Simulation summary

optPBE-vdW predicts that KInO2 in P6_3/mmc (remark: without LO-TO splitting) has a highest zone-center phonon frequency of 484 cm-1.
r2SCAN gives Ag2CdSnSe3S in Pm a volume of 27 Å³/atom.
r2SCAN predicts that Ba2Sr2InGa3Al4 in I4mm has a volume of 27 Å³/atom.
PBEsol predicts that Zn4S3Te in Amm2 has a lowest optical phonon at the zone centre (negative if imaginary) of 46.94 cm⁻¹.
LDA predicts that Fe3Al2Sn in P-3m1 has a net magnetic moment of 0.2 μB/atom.
PBEsol gives AuCuSi in F-43m a volume of 16 Å³/atom.
PBEsol predicts that Sn7S5SeTe in R3m has a density of 5.687 g/cm³, a mean distance to the nearest neighbour of 2.902 Å, a lattice constant a of 4.141 Å, a lattice constant c of 70.67 Å and a mean distance from the Sn site to its 6 nearest neighbours of 2.925 Å.
HSE06 predicts that Sc3GaO in Pm-3m (remark: doubtful: it includes the strain energy of another functional's geometry) has a formation energy of -1.6 eV/atom.